First-principles data

With rev-vdW-DF2, we obtain for SiF₃ surface species on a TaSi₂(101̄2) slab with silicon termination a minimum adsorbate–surface Si–Ta distance of 2.64 Å and a largest F-Si bond length inside the adsorbate of 1.62 Å.